Simulation summary

Task: estimate the DFT (LDA) result for wurtzite GaN doped with 16.7% Cr on the cation sites (stress-free, single Ga40Cr8N48 special quasirandom structure, collective polarization reversal through the hexagonal-BN-like intermediate) (remark: not checked against measurements).
Answer: polarization reversal barrier 347.4 meV per formula unit and ΔE(reversed − initial), same dopant site occupancy 4.4 meV per formula unit

Q: What does binary-encounter-Bethe (BEB) theory on G0W0 levels//ωB97X-D3(BJ) give for gaseous SH(OEt) (name: ethoxohydridosulfur) (remark: not checked against measurements)?
A: The electron energy at the peak of the ionisation cross section is 74 eV.